[PET-OMat-S (machine-learned potential)] kesterite Cu₂ZnGeTe₄, point defect Ag_Zn, substitution level 1/5: substitutional energy = 0.7 eV
[N12] La-Ir-Al compound LaIr₂Al₃ (Cmcm), (110) face, 12.3 Å thick film: WF = 3.0 eV